Formula, Space group, System, experimental value, Method, Remark, Result
SbSI, Pnma, -, -, LDA, -, electron effective mass 0.31 m₀
ScAlO3, R3c, -, -, optB88-vdW, -, calculated largest energy gap near the Fermi level 4.651 eV; calculated HOMO-LUMO gap 4.651 eV
wurtzite HgTe, P63mc, "(10-10) surface, 8.0 Å film", -, PET-MAD-S 1.6 (machine-learned potential), -, surface energy per unit area 0.16 J m⁻²
rhombohedral Sb2Se3, R-3m, "sheet, 1 layer", "bulk Sb2Se3 (orthorhombic, Pnma): band gap = 1.2 eV (0 K, approximate)", PBE+D3, -, calculated energy band gap 0.58 eV
Mn3Co2Ni7, P2/m, -, -, MEAM (force field), -, V/N 11.3 Å³ per atom
C2Si, P3m1, -, -, WC, doubtful: it includes the strain energy of another functional's geometry, ΔH_f 0.25 eV per atom
4H-Ag, P63/mmc, "(0001) facet, 11.7 Å film", Ag (Fm-3m): mean surface energy = 1.14 J/m², PW91, -, surface energy per unit area 0.91 J m⁻²
In3Al2As5, Imm2, "(100) surface, 4.2 Å film", -, r2SCAN, -, ionization potential 5.56 eV